{"compound": "Al4NPAs2", "space_group": "R3m, #160", "method": "DFT (PBEsol)", "cell volume per atom [Å3/atom]": 18.9}
{"compound": "Cd2TeSe", "space_group": "P-4m2, #115", "method": "DFT (PBE)", "cell volume per atom [Å3/atom]": 32.6}